Compound & Case & Theory & Remark & BE(Ta 4f7/2) relative to the Fermi edge with single-line experimental calibration [eV] & XPS chemical shift of Ta 4f7/2 from the substrate component [eV] \\
\hline
pristine tantalum (110) substrate & surface Ta atom (bonded to 10 Ta, and to 2 C and Mo of the adsorbate; level with the adsorbate-free surface's top heavy atom) beside the adsorbed product of the step Mo(CO)6 → Mo(CO)5* + CO*, 0.81 nm⁻² coverage & RPBE ΔSCF on r2SCAN+rVV10 geometries & its lab check passed, but had no case like this; the product may have lower forms & 22.04 & 0.48 \\